Task: estimate the Boltzmann equation in the hybrid HSE06+D3 result for Ge₂Te₃ in P-31m (remark: without scattering by electrons).
Answer: lattice thermal conductivity anisotropy κ_max/κ_min at 300 K (HSE06) 1.38, lowest principal lattice thermal conductivity κ_lat at T = 300 K with the HSE06 hybrid functional 1.54 W/(m K) and HSE06-BTE ⟨κl⟩ at 300 K 1.93 W/(m K)

Q: What does AMSET without the carriers' screening of phonons (r²SCAN's bands fitted to HSE06's, with spin-orbit coupling) give for Cu₂MgSiSe₃S in Cm?
A: The n-type carrier mobility at 600 K computed with AMSET is 133 cm² V⁻¹ s⁻¹, the n-type PF_max at 600 K calculated with AMSET is 5.6 μW/(cm K²), the thermoelectric power from AMSET for 10¹⁹ electrons/cm³ at 600 K is -193 μV/K, the maximum figure of merit zT under electron doping at 600 K using an assumed lattice thermal conductivity is 0.28, the second-best-axis μn at 600 K computed with AMSET is 135 cm² V⁻¹ s⁻¹ and the inverse electron lifetime due to polar phonons in the impurity-free crystal at 600 K is 55.0 per ps.

Q: What does r²SCAN with the coupling to phonons give for Ba₃Nb₂O₇ in I4/mmm?
A: The Sommerfeld coefficient γ (r2SCAN, SOC-corrected where applicable) is 7.59 mJ/(mol K²).

Task: estimate the r²SCAN result for SrLaMnSbO₆ in Pc.
Answer: cutoff MFP giving half of the total lattice thermal conductivity at 300 K by the BTE with the r2SCAN meta-GGA 45.3 nm and fractional four-phonon contribution to the inverse lifetime of heat-carrying phonons at 300 K from Boltzmann transport theory at the r2SCAN level 5.8 %